Computed values

[r2SCAN+rVV10] yttrium-doped ZrO2 in the polar Pca2_1 phase, Y on 12.5% of cation sites with compensating V_O on 3.12% of O sites, epitaxial constraint: polar phase (111), biaxial strain +2%, orientation of lowest energy for this phase, 1 SQS, Zr28Y4O62 (remark: the best-oriented polar phase is strongly distorted): mean Bader charge of Y = 2.26 e, mean Bader charge of Zr = 2.68 e, mean Bader charge of O = -1.36 e
[r2SCAN+rVV10] orthorhombic antipolar ZrO2 (space group No. 61, Pbca) containing yttrium on 6.25% and tungsten on 3.12% of its cation sites, 0 GPa, Zr29Y2WO64 quasirandom supercell, single configuration: mean Bader charge of Y = 2.25 e, mean Bader charge of Zr = 2.69 e, mean Bader charge of W = 3.14 e, mean Bader charge of O = -1.34 e
[r2SCAN+rVV10] polar orthorhombic (Pca21) Hf0.5Zr0.5O2 with Y on 6.25% of the cation sites and Ta on 6.25% of the cation sites, clamped to the polar phase's (001) plane at +2% biaxial strain, in its own lowest orientation, one quasi-random Hf14Zr14Y2Ta2O64 cell: mean Bader charge of Y = 2.25 e, mean Bader charge of Hf = 2.73 e, mean Bader charge of Zr = 2.69 e, mean Bader charge of Ta = 3.03 e, mean Bader charge of O = -1.35 e
[r2SCAN+rVV10] Y/Mo co-substituted Pca2₁ Hf0.5Zr0.5O2 (Y on 12.5% of cation sites, Mo on 6.25% of cation sites), 0 GPa, Hf13Zr13Y4Mo2O64 quasirandom supercell, single configuration: mean Bader charge of Y = 2.25 e, mean Bader charge of Hf = 2.73 e, mean Bader charge of Zr = 2.68 e, mean Bader charge of Mo = 2.84 e, mean Bader charge of O = -1.33 e